DFT results

formula  space group  system  functional  remark  result
cubic yttrium oxide  -  pair made of substitutional Zr on the Y site and substitutional F on the O site, charge +1, spin 1/2, on the Y site with 6 O at a mean 2.28 Å, about C1 symmetry, nucleus: O with 1 Zr at 2.25 Å and 3 Y at 2.29 to 2.34 Å, 2.25 Å from the atom with the most spin  HSE06  -  isotropic ¹⁷O hyperfine coupling a -8.74 MHz; axial ¹⁷O hyperfine coupling b (A∥ = a + 2b) -1.84 MHz; net spin on the atom (in its Voronoi cell) 0.016 electrons; net s spin on the atom (in its PAW sphere) 0.001 electrons; net p spin on the atom (in its PAW sphere) 0.006 electrons
α-Al2O3  R-3c  interstitial Ru, charge +1, spin 1/2, about Ci symmetry, nucleus: O with 4 Al at 1.89 to 2.13 Å and 1 Ru at 2.08 Å, 2.08 Å from the atom with the most spin, mean of 4 alike  r²SCAN on HSE06 geometries  in a test radical the isotropic part was over 25% off the all-electron value  isotropic ¹⁷O hyperfine coupling a -5.60 MHz; axial ¹⁷O hyperfine coupling b (A∥ = a + 2b) -1.45 MHz
monoclinic HfO2  P21/c  N on O's site next to Sr on Hf's site, charge +2, spin 1/2, on the O site with 3 Hf at a mean 2.08 Å, about C1 symmetry, nucleus: O with 1 N at 1.34 Å, 2 Hf at 2.14 to 2.36 Å and 1 Sr at 2.37 Å, 1.34 Å from the atom with the most spin  r²SCAN on HSE06 geometries  in a test radical the isotropic part was over 25% off the all-electron value  isotropic ¹⁷O hyperfine coupling a -23.5 MHz; axial ¹⁷O hyperfine coupling b (A∥ = a + 2b) -25.0 MHz
cassiterite (tin dioxide)  -  substitutional Zn on the Sn site, charge -1, spin 1/2, about Cs symmetry, nucleus: O with 2 Sn at 2.13 to 2.16 Å and 1 Zn at 2.28 Å, with the most spin  HSE06  -  isotropic ¹⁷O hyperfine coupling a -50.7 MHz; axial ¹⁷O hyperfine coupling b (A∥ = a + 2b) -133 MHz; quadrupole coupling eQVzz/h of ¹⁷O -14.0 MHz; field-gradient asymmetry η 0.39; net spin on the atom (in its Voronoi cell) 0.918 electrons; net s spin on the atom (in its PAW sphere) 0.013 electrons
zircon-type hafnium silicate  -  pair made of substitutional Y on the Hf site and Si on the Hf site, charge 0, spin 1/2, about Cs symmetry, nucleus: O with 1 Si at 1.70 Å and 1 Y at 2.50 Å, with the most spin  HSE06  a lower, rearranged state exists  isotropic ¹⁷O hyperfine coupling a -44.4 MHz; axial ¹⁷O hyperfine coupling b (A∥ = a + 2b) -129 MHz; quadrupole coupling eQVzz/h of ¹⁷O -14.7 MHz; field-gradient asymmetry η 0.46; net spin on the atom (in its Voronoi cell) 0.875 electrons; net s spin on the atom (in its PAW sphere) 0.012 electrons
rutile titanium dioxide  P4_2/mnm  substitutional Pd on the Ti site, charge +1, spin 1/2, about C1 symmetry, nucleus: O with 2 Ti at 1.93 to 1.97 Å and 1 Pd at 1.96 Å, 3.89 Å from the atom with the most spin  PBEsol on HSE06 geometries  a lower, rearranged state exists  isotropic ¹⁷O hyperfine coupling a -0.65 MHz; axial ¹⁷O hyperfine coupling b (A∥ = a + 2b) -11.5 MHz; quadrupole coupling eQVzz/h of ¹⁷O -5.17 MHz; net spin on the atom (in its Voronoi cell) 0.063 electrons
HZO (HfZrO4)  Pc  pair made of H at an interstitial site and substitutional Sc on the Hf site, polar orthorhombic phase, Hf and Zr in alternate (001) planes, charge -1, spin 1/2, about C1 symmetry, nucleus: O with 2 Hf at 2.11 to 2.27 Å and 2 Zr at 2.14 to 2.23 Å, 2.23 Å from the atom with the most spin  DD-PBE0 on HSE06 geometries  this charge is never the stable one  isotropic ¹⁷O hyperfine coupling a -11.4 MHz; axial ¹⁷O hyperfine coupling b (A∥ = a + 2b) -5.86 MHz; net spin on the atom (in its Voronoi cell) 0.055 electrons
MgO  Fm-3m  B on Mg's site next to a vacancy of O, charge +2, spin 1/2, about Cs symmetry, nucleus: O with 6 Mg at 2.08 to 2.13 Å, 2.08 Å from the atom with the most spin, mean of 2 alike  DD-PBE0 on HSE06 geometries  -  isotropic ¹⁷O hyperfine coupling a -19.4 MHz; axial ¹⁷O hyperfine coupling b (A∥ = a + 2b) -3.40 MHz; quadrupole coupling eQVzz/h of ¹⁷O -0.46 MHz; net spin on the atom (in its Voronoi cell) 0.023 electrons
IGZO (InGaZnO4)  P2/m  substitutional Re on the Ga site, Ga and Zn ordered in rows, charge +2, spin 1, about Cs symmetry, nucleus: O with 1 Re at 1.81 Å and 2 Zn at 2.08 Å, 1.81 Å from the atom with the most spin  HSE06  -  isotropic ¹⁷O hyperfine coupling a -3.77 MHz; axial ¹⁷O hyperfine coupling b (A∥ = a + 2b) -10.6 MHz; quadrupole coupling eQVzz/h of ¹⁷O 5.77 MHz; field-gradient asymmetry η 0.33; net spin on the atom (in its Voronoi cell) 0.108 electrons; net s spin on the atom (in its PAW sphere) 0.001 electrons
α-quartz silica  P3_221  pair made of substitutional S on the O site and substitutional F on the O site, charge 0, spin 1/2, about C1 symmetry, nucleus: O with 2 Si at 1.62 Å, 3.3 Å from the atom with the most spin  r²SCAN on HSE06 geometries  this charge is never the stable one; in a test radical the isotropic part was over 25% off the all-electron value  isotropic ¹⁷O hyperfine coupling a -8.11 MHz; axial ¹⁷O hyperfine coupling b (A∥ = a + 2b) -1.27 MHz
beta-gallium oxide  C2/m  pair made of substitutional Zn on the Ga site and substitutional N on the O site, charge +3, spin 1/2, on the Ga site with 4 O at a mean 1.84 Å and the O site with 3 Ga at a mean 1.91 Å, about Cs symmetry, nucleus: O with 1 N at 1.36 Å and 2 Ga at 1.97 to 2.25 Å, 1.36 Å from the atom with the most spin, mean of 2 alike  DD-PBE0 on HSE06 geometries  -  isotropic ¹⁷O hyperfine coupling a -13.8 MHz; axial ¹⁷O hyperfine coupling b (A∥ = a + 2b) -22.3 MHz; quadrupole coupling eQVzz/h of ¹⁷O -11.7 MHz; net spin on the atom (in its Voronoi cell) 0.115 electrons
m-zirconia  -  pair made of substitutional Ti on the Zr site and substitutional C on the O site, charge +1, spin 1/2, on the O site with 3 Zr at a mean 2.09 Å, about C1 symmetry, nucleus: O with 1 C at 1.37 Å, 1 Ti at 2.06 Å and 2 Zr at 2.38 to 2.61 Å, 1.37 Å from the atom with the most spin  r²SCAN on HSE06 geometries  this charge is never the stable one; in a test radical the isotropic part was over 25% off the all-electron value  isotropic ¹⁷O hyperfine coupling a -25.3 MHz; axial ¹⁷O hyperfine coupling b (A∥ = a + 2b) -18.0 MHz
bixbyite In2O3  Ia-3  Al on In's site next to Mo on In's site, charge +1, spin 1, on the In site with 6 O at a mean 2.18 Å and the In site with 6 O at a mean 2.19 Å, about C1 symmetry, nucleus: O with 1 Mo at 2.01 Å, 1 Al at 2.15 Å and 2 In at 2.25 to 2.28 Å, 2.01 Å from the atom with the most spin  PBEsol on HSE06 geometries  not a gapped ground state in this method  isotropic ¹⁷O hyperfine coupling a -0.76 MHz; axial ¹⁷O hyperfine coupling b (A∥ = a + 2b) -3.08 MHz; net spin on the atom (in its Voronoi cell) 0.042 electrons
zincite (zinc oxide)  -  substitutional Rh on the Zn site, charge 0, spin 3/2, about C3v symmetry, nucleus: O with 4 Zn at 1.96 to 1.98 Å, 5.01 Å from the atom with the most spin, mean of 6 alike  DD-PBE0 on HSE06 geometries  -  isotropic ¹⁷O hyperfine coupling a -0.94 MHz; axial ¹⁷O hyperfine coupling b (A∥ = a + 2b) -0.21 MHz; net spin on the atom (in its Voronoi cell) 0.003 electrons